Calculated properties

| Formula | Space group | System | Method | Result |
|---|---|---|---|---|
| HfCr2 | Fd-3m | neutral Hf vacancy, 24-atom cell | DFT-PBEsol | DOS within ~0.4 eV of EF 1.068 states/eV per atom |
| orthorhombic InGaSb₂ (indium gallium antimonide) | Pmc2₁ | (010)-oriented surface, slab thickness = 7.7 Å | DFT-PBEsol | surface energy σ 0.4 J m-2 |